Calculated properties

rev-vdW-DF2//r2SCAN+rVV10 gives NH adsorbed on α-cristobalite SiO2(101) with 4.9 single silanols per nm² (coverage 0.61 per nm², intact) (remark: the same calculation in r2SCAN+rVV10 missed its lab check; at best metastable, as a reacted form is lower in r2SCAN+rVV10) an E_ad (negative values indicate attraction to the surface) of -0.34 eV.

r2SCAN+rVV10 gives AlMe2Cl adsorbed on Si(100)-(2×1), with one Cl on each dimer atom (coverage 0.85 per nm², intact) (remark: not checked against measurements; counts from the monomer, though the vapour can be largely dimers; at best metastable, as a reacted form is lower in r2SCAN+rVV10) an E_ad (negative values indicate attraction to the surface) of -0.40 eV.